Simulation summary

r²SCAN gives Sc replacing Ti in TiVFeCo (F-43m) (1 out of 8) (remark: doubtful) a unit-cell parameter a of 5.894 Å, an average distance from the dopant site to its 8 nearest neighbors of 2.614 Å and an atomic volume change ΔΩ/Ω_0 of 1.388 %.